Simulation summary

N_O defect near the interface between amorphous HfO2 and the amorphous InGaZn4O7 beneath it, within non-crystalline InGaZn4O7, 0.5 Å from interface no. 1 | HISS (remark: one site in one model; shallow levels aren't counted; the defect moves or rebonds away from this site; a more oxidized form may be more stable; its depth differs with its charge) | stable charge state q at E_F = E_V (amorphous InGaZn4O7): 5 e